Computed values

crystal & symmetry & case & theory & remark & result \\
\hline
Fe5 Ge3 & P63/mcm & Ni substituting for Fe (Ni_Fe) (8-fold site), 1 in 20 & r2SCAN meta-GGA & - & a 7.044 Å; c lattice constant 4.807 Å; ⟨d⟩ from the doped site to its 8 NNs 2.433 Å; relative change in mean atomic volume 0.068 % \\
Ta3Nb2N5 & P-6m2 & neutral N vacancy (next to 6 Nb), 40-atom cell & DFT (PBEsol) & - & electronic density of states near the Fermi level (within about 0.4 eV) 0.217 states/eV per atom \\
Ga2 La1 Pd2 Sc1 & P-3m1 & (10-10) surface, 15.4 Å film & HSE06 hybrid DFT & - & calculated band gap 0.0 eV \\
C6 Ge2 Si5 Sn3 & P1 & P substituting for C (P_C) (site 4 of 6), 1 in 12 & DFT (PBEsol) & - & ⟨d⟩ from the doped site to its 4 NNs 2.402 Å \\
Al7 As4 P3 & P1 & - & r2SCAN meta-GGA & - & a 3.953 Å; cell length b 6.844 Å; c lattice constant 11.85 Å \\
Ge1 La1 Ta1 & - & (100) film, about 8 Å thick (on the ordered crystal's own axes) & HISS & doubtful: this k-mesh is coarse for a metal & WF 3.4 eV \\
As1 Hf1 P1 Zr1 & P-3m1 & (11-20) surface, 7.4 Å film & MACE-MPA-0 (machine-learned potential) & - & surface energy 1.5 J m-2 \\
stannite Cu2CdSiTe4 & I-42m & Cr substituting for Cd (Cr_Cd), 1 in 4 & DFT (PBEsol) & - & substitution energy E_sub 1.5 eV \\
Co1 Ir2 Rh1 Y2 & C2/m & - & SOGGA11 & - & formation energy from the elements -0.7 eV per atom \\
B2 YbZn & Pm-3m & Au substituting for Zn, 1 in 16 & r²SCAN+D3(BJ) & - & substitution energy E_sub -1.2 eV \\
F1 Se1 Zn1 & C2 & (100) surface, 6.8 Å film & DFT (PBEsol) & - & surface energy 0.2 J m-2 \\
Mg1 Pd2 Sr1 & R-3m & (11-20) surface, 13.5 Å film & DFT (PBEsol) & - & WF 3.6 eV \\